DFT results

Task: estimate the HSE06 with r2SCAN's spin-orbit shift result for a vertical TiNBr/PtTe2 heterostructure of monolayers (remark: unreliable, as it has next to no gap).
Answer: calculated band gap of the bottom layer 0.646 eV and calculated band gap of the top layer 1.60 eV

Q: What does r2SCAN+rVV10 with HSE06 band edges give for LaNbO4(22-1) on top of Rb2P3(111)?
A: The VBO (film − the substrate) is -3.70 eV and the CBO (film − the substrate) is 0.200 eV.

Task: estimate the r2SCAN+rVV10 with HSE06 band edges result for ZrO2(001) (tetragonal zirconia type) with an In(101) overlayer.
Answer: Schottky barrier to the conduction band 0.965 eV

Q: What does r2SCAN+rVV10 with HSE06 band edges give for tetragonal PbTiO3(100) on top of RbHgF3(100)?
A: The VBO (film − the substrate) is 0.698 eV and the CBO (film − the substrate) is 1.33 eV.